First-principles data

V2CAs2 [R-3m] | r2SCAN+D3(BJ) | E_f: -0.4 eV atom⁻¹
Pt2Rh3RuIr [Cm] | PBEsol | E_f: 0.0 eV atom⁻¹
Sr2V2O7 [C2/m] | r²SCAN | E_f: -3.0 eV atom⁻¹
Zn2GeSiAs4 [I-4] | MACE-MPA-0+D3(BJ) (machine-learned potential) | E_f: -0.1 eV atom⁻¹
Be4Si4SbNAs6 [P1] | MS-PBEl | E_f: -0.2 eV atom⁻¹
Ge2AlTaO6 [R3], sheet, 1 layer | r2SCAN+rVV10 | E_f: -2.4 eV atom⁻¹
ZnCoRuTa [F-43m] | BLYP (remark: doubtful: it includes the strain energy of another functional's geometry) | E_f: -0.3 eV atom⁻¹
HfTi3As2P2 [P3m1] | PET-MAD-S 1.6 (machine-learned potential) | E_f: -1.3 eV atom⁻¹